[PBEsol interface lineup with HSE06 bulk band edges including spin-orbit coupling] type-A epitaxial NiSi2 on 3 × 10²⁰ cm⁻³ doped Si with 1/3 aluminum occupancy in plane 1: electron barrier = 0.815 eV